Computed values

Crystal; Space group; System; Method; Remark; Result
gas-phase dissociative ionization e⁻ + Ti(NMe2)(OH)3 → Ti(NMe2)(OH)2 + OH⁺ + 2 e⁻; -; -; CCSD(T)//ωB97X-D3(BJ); not checked against measurements; thermodynamic energy threshold E_thr at 0 K 17.62 eV
Ta(110) (clean surface); -; "O atom (in C5H12AlO; bonded to C and Al, and to 2 Ta of the surface) of reacted AlMe2(OiPr) (split into C5H12AlO (on Ta) and H (on Ta)), coverage = 0.81/nm2"; r2SCAN ΔSCF on r2SCAN+rVV10 geometries; "its lab check passed, but had no case like this; other products may be lower"; EB(O 1s) (EF = 0, calibrated to one experimental line) 532.19 eV
amorphous multicomponent oxide with In, Ga and Zn cations in a mole ratio of 2:1:2; -; "O atom (neighbours In at 2.08 Å (which has 4 O), Ga at 2.10 Å (4 O), Ga at 2.15 Å (5 O), In at 2.24 Å (6 O); 2.33 Å from the defect) at an O vacancy with one H 3.6 Å away (charge 0; as H on metal; the missing O was bonded to 1 In, 1 Ga and 1 Zn; the metals nearest to the vacant site are In at 1.9 Å, In at 2.0 Å, In at 2.1 Å, In at 3.3 Å and In at 3.8 Å)"; LAK on r2SCAN geometries; "a learned potential made the glass; this form is never the stable one in HSE06"; "s contribution to the local spin moment in the PAW sphere 0.004 electrons; on-site p spin magnetisation within the PAW radius 0.066 electrons"
the transition state for diffusion of N into the Si-terminated TaSi2(10-12) surface; -; the most weakly bound atom of an adsorbed layer of 4.9 N atoms/nm² (5 per cell), with the others left on the surface, between its most stable site on the surface and that up to 2.15 Å deep; rev-vdW-DF2; -; "z(N) − z(top atoms of clean surface) -0.04 Å; d_min(N–Si) 1.74 Å; d_min(N–Ta) 1.88 Å; distance between N and its nearest N neighbour in the adsorbed layer 2.60 Å; Bader charge of the nitrogen atom -1.46 e"
monoclinic ZrO2(-111), starting from the bare surface, with 2 Br put in place of O at 6.8 per nm²; -; recoil ejection of ZrBr3 from the surface, center-of-mass impulse on ZrBr3 along the outward normal, with its Zr atom 2.12 Å below the highest atom and 3 Zr-Br bonds to the substrate, cell area 1.33 nm², T = 0 K; r2SCAN molecular dynamics; not checked against measurements; "estimated residual outward kinetic energy of ZrBr4 after escape, for a recoil energy of 3.914 eV 1.60 eV; estimated residual outward kinetic energy of ZrBr4 after escape, for a recoil energy of 6.523 eV 3.55 eV"
N-vacancy defect near the interface between Al2O3 and GaN(0001); -; depth 0.9 Å in the GaN, N-polar (000-1) face against Al2O3, interface 2; HSE; "one site in one model; one charge is only metastable; this method missed its lab check"; trap energy ET − EV for the 0/-1 transition, with respect to the GaN valence band 3.86 eV
Rh(111) (clean surface); -; "surface Rh atom (bonded to 9 Rh, and to C of the adsorbate; 0.2 Å above the adsorbate-free surface's top heavy atom; one of 3 alike) beside intact adsorbed Co(CO)3(NO), coverage = 1.01/nm2"; r2SCAN+rVV10; at best metastable, as a reacted form is lower; "d_min(Rh–Rh) 2.67 Å; Rh-Rh bond length (max) 2.79 Å; bond length between surface Rh and adsorbate C 1.90 Å"
TiAl; P4/mmm; free-standing 3.01 nm thick (111) film, indices of the four-atom cell, 13 atomic layers, 300 K, current along [1-10]; PBEsol on rescaled r2SCAN geometries; "not checked against measurements; functionals differ widely on its moments"; "ballistic conductance normalised to width 23.0 G₀/nm; ballistic conductance normalised to cross-sectional area 0.597 ×10¹⁵ S/m²; (G_bal/A)/(G_bal/A)_bulk 0.672; σ/σ_bulk (same constant τ) 0.485; G↑/(G↑ + G↓) in the ballistic limit (↑ = majority spin) 48 %"
amorphous multicomponent oxide with In, Ga and Zn cations in a mole ratio of 1:3:6; -; "Zn atom (neighbours O at 1.94, 1.96, 2.03 and 2.08 Å; nearest metal Zn at 2.90 Å; 4.67 Å from the defect) at an O vacancy holding one H (charge 0; as H on metal; the missing O was bonded to 3 In and 1 Zn; nearest metals Zn at 2.3 Å, In at 2.3 Å, In at 2.3 Å, In at 2.6 Å and In at 3.0 Å)"; r²SCAN; "not checked against measurements; a learned potential made the glass; it may ionize in a larger cell; the isotropic part lacks core polarization; this form is never the stable one in HSE06"; "⁶⁷Zn isotropic hf coupling 47.7 MHz; principal ⁶⁷Zn hyperfine coupling constant of smallest magnitude 46.5 MHz; ⁶⁷Zn hyperfine tensor eigenvalue of second-largest magnitude 47.1 MHz; principal ⁶⁷Zn hyperfine coupling constant of largest magnitude 49.4 MHz"
amorphous Ga-Zn mixed oxide with a molar Ga-to-Zn ratio of 2:1; -; "Zn atom (neighbours O at 1.88, 1.93 and 1.94 Å; nearest metal Ga at 2.84 Å; 2.52 Å from the defect) at an O vacancy (charge +1; the missing O was bonded to 2 Ga and 1 Zn; nearest metals Ga at 1.9 Å, Zn at 2.5 Å, Zn at 2.9 Å, Ga at 3.2 Å and Ga at 3.5 Å)"; HSE06 on r2SCAN geometries; "a learned potential made the glass; this form is never the stable one in HSE06"; "s contribution to the local spin moment in the PAW sphere 0.007 electrons; on-site p spin magnetisation within the PAW radius 0.007 electrons; d-orbital spin population in the atom's PAW sphere 0.008 electrons"
amorphous SiO2 with 4.1 Si-CH3 per nm²; -; one impact of a neutral 35 eV Ar atom, incident along the normal, aimed at a point 0.1 Å from the middle of the widest gap between the top atoms, on a line that passes 1.83 Å from O 1.7 Å below the top and 1.53 Å from O 2.5 Å below the top, slab at 0 K, depths below the host's highest atom, negative above it; r2SCAN molecular dynamics; "the total energy wasn't well conserved; one trajectory, not a mean; a learned potential made the glass"; "potential energy change at 31.8 fs 8.59 eV; potential energy change at 37.8 fs 15.50 eV; potential energy change at 135.5 fs 16.25 eV; potential energy change at 299 fs 10.91 eV; potential energy change at 456.5 fs 8.57 eV; potential energy change at 665 fs 4.45 eV"
monoclinic (P21/c) HfO2 with Ba on 3.12% of the cation sites and Mo on 3.12% of the cation sites; -; stress-free, one quasi-random Hf30BaMoO64 cell; GGA-PBEsol; -; "average clamped static dielectric constant 20.0; minimum principal value of the static relative permittivity tensor at fixed strain 16.2; middle eigenvalue of the static dielectric tensor at fixed strain 20.9; maximum principal static dielectric constant, strain-clamped 22.8"